Simulation summary

Crystal & Symmetry & Method & Result \\
\hline
Sc2FePt3Si4 & P-4m2 & r²SCAN & second-order elastic constant C$_{11}$ 208 GPa; second-order elastic constant C$_{12}$ 106 GPa; second-order elastic constant C$_{13}$ 146 GPa; second-order elastic constant C$_{33}$ 190 GPa; second-order elastic constant C$_{44}$ 58.2 GPa; second-order elastic constant C$_{66}$ 65.5 GPa \\
Rb2Bi2(SeO3)3F2 & Cm & r²SCAN & second-order elastic constant C$_{11}$ 56.9 GPa; second-order elastic constant C$_{12}$ 21.3 GPa; second-order elastic constant C$_{13}$ 26.5 GPa; second-order elastic constant C$_{22}$ 84.5 GPa; second-order elastic constant C$_{23}$ 32.9 GPa; second-order elastic constant C$_{33}$ 69.8 GPa \\
La$_{6}$PSe$_{2}$S$_{3}$ & C2/m, #12 & r²SCAN+rVV10 & second-order elastic constant C$_{46}$ -13.7 GPa \\
Cu$_{2}$SF & Imma, #74 & r²SCAN & second-order elastic constant C$_{11}$ 191 GPa; second-order elastic constant C$_{12}$ 84.4 GPa; second-order elastic constant C$_{13}$ 42.3 GPa; second-order elastic constant C$_{22}$ 136 GPa; second-order elastic constant C$_{23}$ 51.3 GPa; second-order elastic constant C$_{33}$ 31.1 GPa \\
Ba$_{3}$Sr$_{2}$Pt & Immm, #71 & r²SCAN & second-order elastic constant C$_{44}$ 9.3 GPa; second-order elastic constant C$_{55}$ 3.2 GPa; second-order elastic constant C$_{66}$ 10.1 GPa \\
Zn2VIO7 & Pc & r²SCAN & second-order elastic constant C$_{46}$ -1.8 GPa \\
CuAu$_{5}$Ga$_{4}$ & C2/m, #12 & r²SCAN & second-order elastic constant C$_{46}$ -3.0 GPa \\
Sc8Zr & Fmm2 & r²SCAN & second-order elastic constant C$_{44}$ 45.5 GPa; second-order elastic constant C$_{55}$ 45.2 GPa; second-order elastic constant C$_{66}$ 44.8 GPa \\
Co$_{2}$Ru$_{2}$Ir$_{5}$ & P$\bar{1}$, #2 & r²SCAN & second-order elastic constant C$_{44}$ 172 GPa; second-order elastic constant C$_{55}$ 174 GPa; second-order elastic constant C$_{66}$ 195 GPa; second-order elastic constant C$_{14}$ -2.4 GPa; second-order elastic constant C$_{15}$ -52.8 GPa; second-order elastic constant C$_{16}$ -0.3 GPa \\
Cu2HgSiTe3Se & Cm & r²SCAN+rVV10 & second-order elastic constant C$_{44}$ 32.9 GPa; second-order elastic constant C$_{55}$ 33.2 GPa; second-order elastic constant C$_{66}$ 15.9 GPa; second-order elastic constant C$_{15}$ -0.6 GPa; second-order elastic constant C$_{25}$ -0.6 GPa; second-order elastic constant C$_{35}$ -1.5 GPa \\
FrIBr$_{2}$ & R$\bar{3}$m, #166 & r²SCAN+rVV10 & second-order elastic constant C$_{11}$ 25.7 GPa; second-order elastic constant C$_{12}$ 9.8 GPa; second-order elastic constant C$_{13}$ 3.7 GPa; second-order elastic constant C$_{33}$ 41.3 GPa; second-order elastic constant C$_{44}$ 5.4 GPa; second-order elastic constant C$_{14}$ 2.9 GPa \\
Ca$_{2}$Ag$_{3}$Ga$_{2}$ & C2/m, #12 & r²SCAN & second-order elastic constant C$_{11}$ 80.3 GPa; second-order elastic constant C$_{12}$ 50.4 GPa; second-order elastic constant C$_{13}$ 24.6 GPa; second-order elastic constant C$_{22}$ 82.4 GPa; second-order elastic constant C$_{23}$ 52.6 GPa; second-order elastic constant C$_{33}$ 114 GPa \\
Ti$_{2}$TaMo & Immm, #71 & r²SCAN & second-order elastic constant C$_{44}$ 69.3 GPa; second-order elastic constant C$_{55}$ 48.9 GPa; second-order elastic constant C$_{66}$ 67.0 GPa \\
Y$_{3}$ScO$_{6}$ & Cmc2$_{1}$, #36 & r²SCAN & second-order elastic constant C$_{11}$ 245 GPa; second-order elastic constant C$_{12}$ 90.6 GPa; second-order elastic constant C$_{13}$ 79.0 GPa; second-order elastic constant C$_{22}$ 276 GPa; second-order elastic constant C$_{23}$ 70.0 GPa; second-order elastic constant C$_{33}$ 334 GPa \\
BaPd2Al3 & Cmcm & r²SCAN & second-order elastic constant C$_{44}$ 54.8 GPa; second-order elastic constant C$_{55}$ 42.1 GPa; second-order elastic constant C$_{66}$ 40.9 GPa \\
Cs$_{2}$AgH$_{3}$ & C2/c, #15 & r²SCAN & second-order elastic constant C$_{11}$ 17.7 GPa; second-order elastic constant C$_{12}$ 6.9 GPa; second-order elastic constant C$_{13}$ 6.7 GPa; second-order elastic constant C$_{22}$ 17.4 GPa; second-order elastic constant C$_{23}$ 7.5 GPa; second-order elastic constant C$_{33}$ 22.6 GPa \\
ZrTa$_{2}$N & P4/nmm, #129 & r²SCAN & second-order elastic constant C$_{11}$ 280 GPa; second-order elastic constant C$_{12}$ 185 GPa; second-order elastic constant C$_{13}$ 167 GPa; second-order elastic constant C$_{33}$ 353 GPa; second-order elastic constant C$_{44}$ 87.3 GPa; second-order elastic constant C$_{66}$ 117 GPa \\
GeNb3(PO4)6 & R3 & r²SCAN & second-order elastic constant C$_{15}$ -1.9 GPa \\
Rh$_{3}$Sn$_{7}$ & Im$\bar{3}$m, #229 & r²SCAN & second-order elastic constant C$_{11}$ 190 GPa; second-order elastic constant C$_{12}$ 70.8 GPa; second-order elastic constant C$_{44}$ 43.6 GPa \\
SrHf$_{2}$N$_{3}$ & Immm, #71 & r²SCAN & second-order elastic constant C$_{11}$ 222 GPa; second-order elastic constant C$_{12}$ 87.4 GPa; second-order elastic constant C$_{13}$ 94.5 GPa; second-order elastic constant C$_{22}$ 372 GPa; second-order elastic constant C$_{23}$ 123 GPa; second-order elastic constant C$_{33}$ 304 GPa \\
Pd$_{3}$Se$_{2}$ & R32, #155 & r²SCAN & second-order elastic constant C$_{11}$ 150 GPa; second-order elastic constant C$_{12}$ 95.4 GPa; second-order elastic constant C$_{13}$ 60.8 GPa; second-order elastic constant C$_{33}$ 151 GPa; second-order elastic constant C$_{44}$ 34.8 GPa; second-order elastic constant C$_{14}$ 8.3 GPa \\
LaAgGa & C2/m, #12 & r²SCAN & second-order elastic constant C$_{11}$ 91.3 GPa; second-order elastic constant C$_{12}$ 52.0 GPa; second-order elastic constant C$_{13}$ 33.3 GPa; second-order elastic constant C$_{22}$ 134 GPa; second-order elastic constant C$_{23}$ 41.3 GPa; second-order elastic constant C$_{33}$ 106 GPa \\
LaMoO4Br & Pc & r²SCAN & second-order elastic constant C$_{46}$ 0.0 GPa \\
Y$_{2}$Mn$_{3}$FeSi$_{4}$ & P$\bar{4}$m2, #115 & r²SCAN & second-order elastic constant C$_{11}$ 157 GPa; second-order elastic constant C$_{12}$ 69.2 GPa; second-order elastic constant C$_{13}$ 54.7 GPa; second-order elastic constant C$_{33}$ 200 GPa; second-order elastic constant C$_{44}$ 80.4 GPa; second-order elastic constant C$_{66}$ 74.9 GPa \\